Calculated properties

With r2SCAN meta-GGA, we obtain for aluminum-site ruthenium (Ru_Al) in cubic Al3GaP4 [P-43m] (ordered alloy) (remark: the spin is unsure) an unpaired electron count at charge +1 of 0.0, an unpaired electron count at charge 0 of 1, an unpaired electron count at charge -2 of 3, an on-site magnetic moment of Ru in the 0 charge state, integrated over the PAW sphere of 0.50 μB and an on-site magnetic moment of Ru in the -2 charge state, integrated over the PAW sphere of 1.56 μB.
Calculations on scandium-site strontium (Sr_Sc) in cubic Sc2O3 [Ia-3] (8a site, CN = 6 (O), d_avg = 2.12 Å) with r2SCAN meta-GGA (remark: a lower state may be missing) yield an unpaired electron count at charge 0 of 1 and an unpaired electron count at charge -1 of 0.0.
Calculations on gold in an interstitial position (Au_i) in zincblende GaSb with r2SCAN+rVV10 (remark: the spin is unsure; a lower state may be missing) yield an unpaired electron count at charge +1 of 0.0, an unpaired electron count at charge 0 of 1 and an on-site magnetic moment of Au in the 0 charge state, integrated over the PAW sphere of 0.17 μB.
Calculations on silicon-site potassium (K_Si) in tetragonal ZrSiO4 [I4_1/amd] with r2SCAN meta-GGA yield an unpaired electron count at charge +2 of 1, an unpaired electron count at charge +1 of 0.0, an unpaired electron count at charge 0 of 1, an unpaired electron count at charge -1 of 0.0, an unpaired electron count at charge -2 of 1 and an unpaired electron count at charge -3 of 0.0.
With r2SCAN meta-GGA, we obtain for aluminum-site cadmium (Cd_Al) in cubic Al8SbAs7 [F-43m] (ordered alloy, 16e, local environment 3As+1Sb, average bond 2.49 Å) an unpaired electron count at charge 0 of 1 and an unpaired electron count at charge -1 of 0.0.
Calculations on arsenic-site rhenium (Re_As) in monoclinic As2Se3 (4e Wyckoff site, 3 Se neighbours, mean distance 2.43 Å) with r2SCAN+rVV10 (remark: a lower state may be missing; the spin is unsure) yield an unpaired electron count at charge 0 of 0.0, an unpaired electron count at charge -1 of 1, an unpaired electron count at charge -2 of 0.0 and an on-site magnetic moment of Re in the -1 charge state, integrated over the PAW sphere of 0.81 μB.
With r2SCAN meta-GGA, we obtain for arsenic-site iodine (I_As) in cubic Al3InAs4 [P-43m] (ordered alloy) an unpaired electron count at charge +2 of 0.0, an unpaired electron count at charge +1 of 1, an unpaired electron count at charge 0 of 0.0 and an on-site magnetic moment of I in the +1 charge state, integrated over the PAW sphere of 0.00 μB.
Calculations on zinc-site sodium (Na_Zn) in ordered inverse spinel SnZn2O4 [P4_122] (4a site, CN = 6 (O), d_avg = 2.12 Å) with r2SCAN meta-GGA yield an unpaired electron count at charge 0 of 1 and an unpaired electron count at charge -1 of 0.0.
Calculations on Rh on Hf's site in HfZrO4 [Cmmm] with r2SCAN meta-GGA (remark: the spin is unsure) yield an unpaired electron count at charge -5 of 0.0, an on-site magnetic moment of Rh in the +2 charge state, integrated over the PAW sphere of 1.50 μB, an on-site magnetic moment of Rh in the +1 charge state, integrated over the PAW sphere of 1.17 μB, an on-site magnetic moment of Rh in the 0 charge state, integrated over the PAW sphere of 0.69 μB, an on-site magnetic moment of Rh in the -2 charge state, integrated over the PAW sphere of 0.83 μB and an on-site magnetic moment of Rh in the -3 charge state, integrated over the PAW sphere of 1.64 μB.